crystal & symmetry & method & theoretical largest energy gap near the Fermi level [eV] & theoretical occupied-unoccupied gap [eV] \\
\hline
Cd3Mg3S2Te4 & P1, No. 1 & DFT-HSE06 & 1.988 & 1.988 \\